## Sc₄InN₅ in R3̄m
PET-MAD-S 1.6 (machine-learned potential) results
formation energy: -1.77 eV/atom

## Ga₃AlAs₃Sb in P3m1
r²SCAN results
remark: doubtful: it includes the strain energy of another functional's geometry
formation energy: -0.37 eV/atom

## Ba₂TiTaO₆ in P4/mmm, -3% biaxial strain in the (001) plane, other dimensions held
GGA-PBE results
density of states within about 0.2 eV of the Fermi level: 0.207 states/eV per atom
energy relative to the unstrained cell: 34.87 meV/atom
mean in-plane stress, positive in tension: -14.96 GPa

## Zn₂STe in R3m, -1.6% biaxial strain in the (0001) plane
GLLB-SC results
hole mass (harmonic mean over directions): 0.252 m_e

## Na₆SiWO₈ in P2
r2SCAN0 results
calculated band gap: 5.57 eV

## NiPd in R3̄m
GGA-PBE results
density of states within about 0.2 eV of the Fermi level: 1.611 states/eV per atom
mean Fermi velocity: 2.829 10⁵ m/s
spin polarisation near the Fermi level: -78.03 %
largest spin moment on one atom: 0.852 μB

## HfTi5N6 in P-6m2, on the lattice of HfZr5N6
r²SCAN results
density of states within about 0.4 eV of the Fermi level: 0.469 states/eV per atom

## Li₄TaCo₃O₈ in R3̄m
GGA-PBEsol results
remark: doubtful: the gap is so narrow that the bands may be crossed or inverted
calculated band gap: 0.02 eV

## CsPbI₂Br in Pmmm, started as Pmmm
SCAN results
remark: doubtful: it includes the strain energy of another functional's geometry
formation energy: -1.33 eV/atom

## Na₃TaNb₂O₉ in P3̄m1, at 10 GPa
PET-OMat-S (machine-learned potential) results
volume: 12.2 Å³/atom

## rock-salt CaS, at 0.5 GPa
HSE06+D3(BJ) results
calculated band gap: 3.44 eV
experiment: CaS (Fm-3m) at ambient pressure: band gap = 4.4 eV (indirect)

## In₃Ga in Cmmm, at 3 GPa
PET-OMat-S (machine-learned potential) results
volume: 23.8 Å³/atom

## B2 VFe
GGA-PBEsol results
elastic Debye temperature: 421.1 K

## HfGeSi2Te8 in P3m1
GGA-PBE results
formation energy: 0.28 eV/atom

## Ni6SbSe2 in I4mm
PET-OMat-S (machine-learned potential) results
remark: without LO-TO splitting
highest zone-center phonon: 284 cm-1

## Cd₇HgSe₈ in Cm
Stillinger-Weber (force field) results
volume: 27.7 Å³/atom

## ScIn₃B₃ in R3m, +4.5% biaxial strain in the (0001) plane
GGA-PBEsol results
lattice constant a: 9.019 Å
lattice constant c: 6.360 Å
density: 4.691 g/cm³
mean distance to the nearest neighbour: 2.053 Å
shortest distance from In to its first shell of neighbours: 2.294 Å
longest distance from In to its first shell of neighbours: 2.471 Å

## WMoP₂Cl₂ in P6̄m2
PBE+D3(BJ) results
volume: 17.0 Å³/atom

## Pt₄GeSi₃ in R3m
MACE-MPA-0 (machine-learned potential) results
lowest optical phonon at the zone centre (negative if imaginary): -66.65 cm⁻¹

## Sr₃CdF₈ in Pm3̄m
GGA-PBE results
calculated band gap: 4.74 eV

## CoCuAl₂ in P4/mmm
GGA-PBEsol results
density of states within about 0.2 eV of the Fermi level: 0.444 states/eV per atom
mean Fermi velocity: 4.796 10⁵ m/s
spin polarisation near the Fermi level: 2.75 %
largest spin moment on one atom: 0.349 μB

## Pd2PtNiGe2 in P-6m2
GGA-PBE results
remark: doubtful: it includes the strain energy of another functional's geometry
formation energy: -0.32 eV/atom

## Co₄GeSi₃ in Pm
PET-OMat-S (machine-learned potential) results
bulk modulus: 175 GPa

## Mo3WS8 in Imm2
SCAN results
remark: doubtful: it includes the strain energy of another functional's geometry
formation energy: -0.93 eV/atom

## LiLaVAs₂ in Pmmm, spins alternating (100) planes
GGA-PBEsol results
volume: 19.1 Å³/atom

## Mn₂Fe₃Ni₇ in Fmmm, +1% biaxial strain in the (001) plane
GGA-PBEsol results
magnetic moment: 1.47 μB/atom

## GdZnPO in R3̄m, -0.5% uniaxial strain along [1-100]
MACE-MPA-0 (machine-learned potential) results
energy relative to the unstrained cell: 0.186 meV/atom
uniaxial stress, positive in tension: -0.695 GPa

## tetragonal BaTiO₃, +1% uniaxial strain along [001], other dimensions held
TPSS results
remark: doubtful
hole mass (harmonic mean over directions): 1.274 m_e

## NaSrHg₂ in Fm3̄m
r²SCAN results
calculated band gap: 0.00 eV

## BaCaZr₂O₆ in I4̄2m
MS2 results
remark: doubtful
hole mass (harmonic mean over directions): 1.356 m_e

## Au₂WS₄ in P4̄2m
PBE+D3(BJ) results
remark: without LO-TO splitting
highest zone-center phonon: 424 cm-1

## MgZn₄S₃Se₂ in R3m, -1.6% biaxial strain in the (0001) plane
GGA-PBEsol results
hole mass (harmonic mean over directions): 0.356 m_e
energy relative to the unstrained cell: 4.867 meV/atom
mean in-plane stress, positive in tension: -2.201 GPa